ordered Sc0.25Al0.75N (space group R3m), +0.75% isotropic strain within the (0001) plane | vdW-DF | energy difference ΔE with respect to the unstrained lattice 1.567 meV atom⁻¹ | direction-averaged in-plane stress σip (positive for tension) 2.776 GPa